First-principles data

* scandium aluminum nitride (ScAl3N4) (R3m), (11-20) plane strained biaxially by -2.25%, remaining dimensions unchanged: PBEsol effective mass of electrons 0.92 m₀